DFT results

Compound  Symmetry  System  Functional  Calculated bandgap [eV]  experiment
CuAlSe2  P42/m  -  SOGGA  1.97  CuAlSe2 (phase not stated): band gap = 2.65 eV (110 K, direct, A transition, phase-shift-difference spectroscopy)
CaMg5P4  P-3m1  +1.6% biaxial strain in the (0001) plane  r2SCAN+D3(BJ)-ATM  1.55  -
Fe2Pd3Ag  P4/mmm  -  r2SCAN  0.00  -
chalcopyrite CuBSe2  I-42d  -3% uniaxial strain along [110]  RS-DDH  2.38  -
Cs2CdO2  I4/mmm  -  mBEEF  2.26  -
AlPdNiIn  F-43m  -  HSE06  0.00  -
ordered Cd0.25Hg0.75Se  I-42m  -  HSE06  0.23  -
YInN2  Pmn2_1  -  TPSSh  1.76  -